First-principles data

Compound & Case & Functional & Remark & Enthalpy at 298 K relative to the separated reactants [kJ/mol] \\
\hline
exit-channel complex of the gas-phase YCl$_3$ + AlI$_3$ → YCl$_2$I + AlClI$_2$ ligand exchange & singlet state & ωB97M-V//ωB97X-D3(BJ) & not checked against measurements & -165.0 \\
product adduct of the vapor-phase abstraction step PtF$_6$ + SiCl$_3$ → PtF$_5$ + SiCl$_3$F & S = 1/2 & ωB97M-V//ωB97X-D3(BJ) & not checked against measurements; strong spin-orbit coupling is left out & -585.7 \\
the product complex of the gas-phase ligand exchange WH2(O)Cl2 + AlH3 → WH3(O)Cl + AlH2Cl & singlet & PBE0-D3(BJ)//ωB97X-D3(BJ) (ωB97X-V for some structures) & not checked against measurements & -172.3 \\
intermediate in the gas-phase ligand-exchange reaction RuHCl(CO)$_3$ + BH$_3$ → RuH$_2$(CO)$_3$ + BH$_2$Cl & singlet state, old and new bonds both present & PW6B95-D3(BJ)//ωB97X-D3(BJ) & not checked against measurements & -152.3 \\
the reactant complex of the gas-phase ligand exchange Rh(CH2CHCH2)(CO)2 + Ga(CH3)3 → Rh(CH3)(CO)2 + Ga(CH2CHCH2)(CH3)2 & singlet & PW6B95-D3(BJ)//ωB97X-D3(BJ) & not checked against measurements & -45.4 \\
pre-reaction complex of the gas-phase protolysis SiBr$_2$(NH$_2$)$_2$ + NH$_3$ → SiBr(NH$_2$)$_3$ + HBr & singlet state & ωB97M-V//ωB97X-D3(BJ) & not checked against measurements & -25.2 \\
post-reaction complex of the gas-phase protolysis PtF$_5$I + HI → PtF$_4$I$_2$ + HF & spin multiplicity 3 & PW6B95-D3(BJ)//ωB97X-D3(BJ) & not checked against measurements; strong spin-orbit coupling is left out & -219.6 \\
gas-phase HfI$_4$···In(CH$_3$)$_3$ adduct formed prior to ligand exchange to Hf(CH$_3$)I$_3$ and In(CH$_3$)$_2$I & singlet state & r2SCAN-D4//ωB97X-D3(BJ) & not checked against measurements & -23.2 \\